Simulation summary

## BiCl5(H2O)²⁻ (aq), octahedral, S = 0
ωB97M-V/SMD//B3LYP-D4 with no outer waters results
HOMO energy: -8.515 eV
LUMO energy (may be a diffuse state): 0.677 eV
continuum solvation energy: -697.1 kJ/mol
dipole moment (about the center of mass): 7.67 D

## [SbF(OH)3]- in aqueous media, singlet seesaw complex
ωB97M-V/SMD//B3LYP-D4 with no outer waters results
HOMO energy: -9.181 eV
LUMO energy (may be a diffuse state): 1.081 eV
continuum solvation energy: -273.1 kJ/mol
dipole moment (about the center of mass): 2.75 D

## GeF2(OH)4²⁻ (aq), octahedral, S = 0
ωB97M-V/SMD//B3LYP-D4 with no outer waters results
HOMO energy: -9.998 eV
LUMO energy (may be a diffuse state): 0.857 eV
continuum solvation energy: -936.2 kJ/mol
dipole moment (about the center of mass): 5.69 D

## [PtCl4(H2O)2] species in an aqueous medium, octahedral, S = 0
ωB97M-V/SMD//B3LYP-D4 with no outer waters results
HOMO energy: -10.474 eV
LUMO energy (may be a diffuse state): -1.670 eV
continuum solvation energy: -142.9 kJ/mol
dipole moment: 14.37 D

## SiF4(OH)2²⁻ (aq), octahedral, S = 0
ωB97M-V/SMD//B3LYP-D4 with no outer waters results
HOMO energy: -9.844 eV
LUMO energy (may be a diffuse state): 0.996 eV
continuum solvation energy: -916.8 kJ/mol
dipole moment (about the center of mass): 3.06 D

## TeO2(HO2)(OH)3²⁻ (aq), octahedral, singlet, ligand bound by 1 O, protonated at O; ligand, in any protonation state: peroxide
ωB97M-V/SMD//B3LYP-D4 with no outer waters results
HOMO energy: -9.188 eV
LUMO energy (may be a diffuse state): 0.330 eV
continuum solvation energy: -910.1 kJ/mol
dipole moment (about the center of mass): 5.64 D

## C9H7NO molecule in water, singlet, protonated at phenolic O; ligand, in any protonation state: 8-hydroxyquinolinate
ωB97M-V/SMD//B3LYP-D4 with no outer waters results
HOMO energy: -8.234 eV
LUMO energy (may be a diffuse state): 0.318 eV
continuum solvation energy: -22.0 kJ/mol
dipole moment: 4.21 D

## [Zn(C3H4N2)2(H2O)4]²⁺ complex in water, octahedral, singlet, ligand bound by 2 ring N, protonated at ring N ×2; ligand, in any protonation state: pyrazole
ωB97M-V/SMD//B3LYP-D4 with no outer waters results
HOMO energy: -9.888 eV
LUMO energy (may be a diffuse state): 0.332 eV
continuum solvation energy: -780.9 kJ/mol
dipole moment (about the center of mass): 12.87 D

## aqueous [Co(C4H4O6)(H2O)4]⁺, octahedral, singlet, ligand bound by 1 alcohol O and 1 carboxyl O, protonated at alcohol O and carboxyl O; ligand, in any protonation state: L-tartrate
ωB97M-V/SMD//B3LYP-D4 with no outer waters results
HOMO energy: -10.006 eV
LUMO energy (may be a diffuse state): -0.347 eV
continuum solvation energy: -413.6 kJ/mol
dipole moment (about the center of mass): 16.89 D

## aqueous [Cr(NH3)2(H2O)4]³⁺, octahedral, quartet
ωB97M-V/SMD//B3LYP-D4 with no outer waters results
HOMO energy: -12.146 eV
LUMO energy (may be a diffuse state): -0.262 eV
continuum solvation energy: -1923.1 kJ/mol
dipole moment (about the center of mass): 3.20 D

## [Fe(CN)(H2O)5]+ in aqueous media, octahedral, quintet, ligand bound by 1 C; ligand, in any protonation state: cyanide
ωB97M-V/SMD//B3LYP-D4 with no outer waters results
HOMO energy: -8.799 eV
LUMO energy (may be a diffuse state): 0.491 eV
continuum solvation energy: -396.0 kJ/mol
dipole moment (about the center of mass): 15.45 D

## [Hf(C2H3O2)2(OH)2(H2O)2] species in an aqueous medium, pentagonal bipyramidal, singlet, ligand bound by 3 carboxyl O; ligand, in any protonation state: acetate
ωB97M-V/SMD//B3LYP-D4 with no outer waters results
HOMO energy: -10.516 eV
LUMO energy (may be a diffuse state): 0.699 eV
continuum solvation energy: -125.1 kJ/mol
dipole moment: 4.49 D

## [In(H2PO2)(H2O)5]²⁺ complex in water, octahedral, singlet, ligand bound by 1 O; ligand, in any protonation state: hypophosphite
ωB97M-V/SMD//B3LYP-D4 with no outer waters results
HOMO energy: -10.775 eV
LUMO energy (may be a diffuse state): -0.043 eV
continuum solvation energy: -1009.6 kJ/mol
dipole moment (about the center of mass): 17.11 D

## [Ir(OH)4(H2O)2] species in an aqueous medium, doublet state, octahedral geometry
ωB97M-V/SMD//B3LYP-D4 with no outer waters results
HOMO energy: -9.071 eV
LUMO energy (may be a diffuse state): -0.958 eV
continuum solvation energy: -165.7 kJ/mol
dipole moment: 6.54 D

## aqueous [Pb(C2H6O7P2)(H2O)3], roughly square pyramidal, singlet, ligand bound by 2 phosphoryl O, protonated at alcohol O and phosphoryl O ×2; ligand, in any protonation state: 1-hydroxyethane-1,1-diphosphonate
ωB97M-V/SMD//B3LYP-D4 with no outer waters results
HOMO energy: -9.765 eV
LUMO energy (may be a diffuse state): 0.680 eV
continuum solvation energy: -184.3 kJ/mol
dipole moment: 9.75 D

## [Co(C2H5O7P2)(H2O)4]- in aqueous media, octahedral, quartet, ligand bound by 2 phosphoryl O, protonated at alcohol O and phosphoryl O; ligand, in any protonation state: 1-hydroxyethane-1,1-diphosphonate
ωB97M-V/SMD//B3LYP-D4 with no outer waters results
HOMO energy: -9.268 eV
LUMO energy (may be a diffuse state): 0.642 eV
continuum solvation energy: -451.7 kJ/mol
dipole moment (about the center of mass): 21.91 D

## [MoCl6]- in aqueous media, doublet state, octahedral geometry
ωB97M-V/SMD//B3LYP-D4 with no outer waters results
HOMO energy: -9.692 eV
LUMO energy (may be a diffuse state): -3.016 eV
continuum solvation energy: -162.2 kJ/mol
dipole moment (about the center of mass): 0.00 D

## aqueous C4H4O5²⁻ ion, singlet, protonated at alcohol O; ligand, in any protonation state: L-malate
ωB97M-V/SMD//B3LYP-D4 with no outer waters results
HOMO energy: -9.308 eV
LUMO energy (may be a diffuse state): 1.090 eV
continuum solvation energy: -828.4 kJ/mol
dipole moment (about the center of mass): 3.15 D

## aqueous [TiO(CHO2)(OH)(H2O)3], distorted octahedral, singlet, ligand bound by 1 carboxyl O; ligand, in any protonation state: formate
ωB97M-V/SMD//B3LYP-D4 with no outer waters results
HOMO energy: -10.685 eV
LUMO energy (may be a diffuse state): 0.608 eV
continuum solvation energy: -192.9 kJ/mol
dipole moment: 13.21 D

## [Ce(H3SiO4)(H2O)7]3+ (solvent: water), square antiprismatic, singlet, ligand bound by 1 O, protonated at O ×3; ligand, in any protonation state: silicate
ωB97M-V/SMD//B3LYP-D4 with no outer waters results
HOMO energy: -11.948 eV
LUMO energy (may be a diffuse state): -2.755 eV
continuum solvation energy: -1829.8 kJ/mol
dipole moment (about the center of mass): 15.42 D

## aqueous [La(HO2)(OH)(H2O)6]⁺, distorted capped square antiprismatic, singlet, ligand bound by 1 O and 1 OH, protonated at coordinated O; ligand, in any protonation state: peroxide
ωB97M-V/SMD//B3LYP-D4 with no outer waters results
HOMO energy: -9.450 eV
LUMO energy (may be a diffuse state): 0.375 eV
continuum solvation energy: -437.8 kJ/mol
dipole moment (about the center of mass): 10.79 D

## [VF5(H2O)] species in an aqueous medium, octahedral, S = 0
ωB97M-V/SMD//B3LYP-D4 with no outer waters results
HOMO energy: -13.131 eV
LUMO energy (may be a diffuse state): -3.095 eV
continuum solvation energy: -44.6 kJ/mol
dipole moment: 5.95 D

## [Co(C2H4N4)(H2O)5]²⁺ complex in water, octahedral, quartet, ligand bound by 1 ring N, protonated at ring N; ligand, in any protonation state: 3-amino-1,2,4-triazole
ωB97M-V/SMD//B3LYP-D4 with no outer waters results
HOMO energy: -9.103 eV
LUMO energy (may be a diffuse state): 0.383 eV
continuum solvation energy: -895.9 kJ/mol
dipole moment (about the center of mass): 14.26 D

## aqueous [Cu(C6H4O2)(H2O)2], distorted tetrahedral, doublet, ligand bound by 2 phenolic O; ligand, in any protonation state: catecholate
ωB97M-V/SMD//B3LYP-D4 with no outer waters results
remark: a ligand is largely a radical, so the oxidation state is only formal
HOMO energy: -7.474 eV
LUMO energy (may be a diffuse state): -1.273 eV
continuum solvation energy: -96.2 kJ/mol
dipole moment: 5.35 D